Calculated properties

| compound | case | functional | remark | result |
|---|---|---|---|---|
| antiparallel bilayer of GaS sliding from AbbA BaaB to AbbA CbbC stacking | stacking notation starts at the bottom, capitals mark anions | DFT-LDA | not checked against measurements | lattice constant set equal to that of the freestanding monolayer 3.532 Å; sliding barrier (out of AbbA BaaB stacking) 14.24 meV per unit cell; sliding barrier per area (out of AbbA BaaB stacking) 1.318 meV/Å²; sliding barrier (out of AbbA CbbC stacking) 11.04 meV per unit cell; peak interlayer shear stress (out of AbbA BaaB stacking) 300 MPa |
| a 3-layer stack of BN in Ab Bc Cb stacking | sites lettered from the bottom, anions in capitals | rev-vdW-DF2 | not checked against measurements | lattice constant set equal to that of the freestanding monolayer 2.509 Å; interlayer binding energy per unit area per interface 20.72 meV/Å^2; electrostatic potential difference (vacuum above minus vacuum below) 137.9 mV; out-of-plane 2D polarization (positive upward) 1.221 pC/m |
| R-stacked bilayer MoS₂ sliding from the AbA BcB to the AbA CaC configuration | out-of-plane pressure of 2 GPa, stacking labeled bottom to top, anions in uppercase | rev-vdW-DF2 | not checked against measurements | lattice constant set equal to that of the freestanding monolayer 3.163 Å; change in electrostatic potential difference across the slab (vacuum above minus vacuum below) 182.2 mV; switchable P_2D (half the absolute change in vertical dipole per area) 0.807 pC/m; monolayer 2D elastic constant C11 137.9 N/m; monolayer 2D elastic constant C12 32.2 N/m |
| 3-layer stack of MoSi2N4 in AbBcBbA BcCaCcB AbBcBbA stacking | stacking notation starts at the bottom, capitals mark anions | optB86b-vdW | not checked against measurements | lattice constant set equal to that of the freestanding monolayer 2.903 Å; interlayer binding energy per unit area per interface 26.86 meV/Å^2; electrostatic potential difference (vacuum above minus vacuum below) 0.0 mV; out-of-plane 2D polarization (positive upward) 0.000 pC/m |
| 4-layer stack of InSe in AbbA CaaC AccA CbbC stacking | stacking notation starts at the bottom, capitals mark anions | optB86b-vdW | not checked against measurements | lattice constant set equal to that of the freestanding monolayer 4.022 Å; interlayer binding energy per unit area per interface 18.72 meV/Å^2; electrostatic potential difference (vacuum above minus vacuum below) 0.0 mV; out-of-plane 2D polarization (positive upward) 0.000 pC/m |
| a stack of α-In2Se3 (fourfold side down), α-In2Se3 (fourfold side down) and α-In2Se3 (fourfold side up) (bottom to top) in AbBcA BaAcB AcBbA stacking | sites lettered from the bottom, anions in capitals | DFT-LDA | not checked against measurements | lattice constant set equal to that of the freestanding monolayer 3.982 Å |
| a 5-layer stack of H-MoTe2 in AbA BcB CaC AbA BcB stacking | sites lettered from the bottom, anions in capitals | r2SCAN+rVV10 | - | lattice constant set equal to that of the freestanding monolayer 3.536 Å |
| 5-layer stack of WSe2 in AbA CaC AbA BaB AbA stacking | stacking notation starts at the bottom, capitals mark anions | r2SCAN+rVV10 | - | lattice constant set equal to that of the freestanding monolayer 3.303 Å |
| a parallel bilayer of MoSe2 sliding from AbA BcB to AbA CaC stacking | at +1% biaxial strain, sites lettered from the bottom, anions in capitals | optB86b-vdW | not checked against measurements | a (constrained to the lattice constant of an identically strained monolayer) 3.324 Å; change in electrostatic potential difference across the slab (vacuum above minus vacuum below) 112.3 mV; switchable P_2D (half the absolute change in vertical dipole per area) 0.497 pC/m; monolayer 2D elastic constant C11 107.9 N/m; monolayer 2D elastic constant C12 23.8 N/m |
| parallel bilayer of HfS2 on H-MoTe2 sliding from AbA BcA to AbA CaB stacking | bottom-up stacking notation, uppercase anions, strained into a commensurate 1×1 cell | rev-vdW-DF2 | not checked against measurements | lattice const. 3.568 Å |
| antiparallel SnS₂ homobilayer switching from AbC AcB to AbC BaC stacking by interlayer sliding | out-of-plane pressure of 4 GPa, stacking labeled bottom to top, anions in uppercase | optB86b-vdW | not checked against measurements | lattice constant set equal to that of the freestanding monolayer 3.669 Å; change in electrostatic potential difference across the slab (vacuum above minus vacuum below) -116.3 mV; switchable P_2D (half the absolute change in vertical dipole per area) 0.515 pC/m; monolayer 2D elastic constant C11 73.3 N/m; monolayer 2D elastic constant C12 17.4 N/m |
| a bilayer of α-In2Se3-type Ga2S3 (fourfold side up) on α-In2Se3-type Ga2S3 (fourfold side down) sliding from AbBcA BcAaB to AbBcA CaBbC stacking | sites lettered from the bottom, anions in capitals | DFT-LDA | not checked against measurements | lattice constant set equal to that of the freestanding monolayer 3.554 Å; peak interlayer shear stress (out of AbBcA BcAaB stacking) 415 MPa |
| stack of MoSe2, WSe2 and WSe2 (bottom to top) in AbA CaC BcB stacking | bottom-up stacking notation, uppercase anions, strained into a commensurate 1×1 cell | rev-vdW-DF2 | not checked against measurements | lattice const. 3.297 Å; interlayer binding energy per unit area per interface 22.45 meV/Å^2; electrostatic potential difference (vacuum above minus vacuum below) 148.3 mV; out-of-plane 2D polarization (positive upward) 1.313 pC/m |
| an antiparallel bilayer of boron phosphide on MoS2 sliding from AbA Ba to AbA Cb stacking | sites lettered from the bottom, anions in capitals, strained to a common lattice | DFT-LDA | not checked against measurements | lattice const. 3.152 Å; change in electrostatic potential difference across the slab (vacuum above minus vacuum below) 148.5 mV; switchable P_2D (half the absolute change in vertical dipole per area) 0.658 pC/m; sliding barrier (out of AbA Cb stacking) 31.22 meV per unit cell; sliding barrier per area (out of AbA Cb stacking) 3.629 meV/Å²; sliding barrier (out of AbA Ba stacking) 0.37 meV per unit cell |
| 5-layer stack of WS2 in AbA BcB CaC AbA BaB stacking | stacking notation starts at the bottom, capitals mark anions | DFT-LDA | not checked against measurements | lattice constant set equal to that of the freestanding monolayer 3.131 Å; electrostatic potential difference (vacuum above minus vacuum below) -237.6 mV; out-of-plane 2D polarization (positive upward) -2.104 pC/m |
| an antiparallel bilayer of SnSe2 on GaSe sliding from AbbA BaC to AbbA CbA stacking | sites lettered from the bottom, anions in capitals, strained to a common lattice | rev-vdW-DF2 | not checked against measurements | lattice const. 3.809 Å; change in electrostatic potential difference across the slab (vacuum above minus vacuum below) 9.9 mV; switchable P_2D (half the absolute change in vertical dipole per area) 0.044 pC/m |